First-principles data

ScCu$_{4}$As$_{2}$ in P4$_{2}$/mnm by PET-OMat-S (machine-learned potential) (remark: without LO-TO splitting) => top optical phonon 251 cm⁻¹
Lu$_{4}$Sn$_{3}$PbO$_{14}$ in R$\bar{3}$m by MACE-MPA-0 (machine-learned potential) (remark: without LO-TO splitting) => top optical phonon 721 cm⁻¹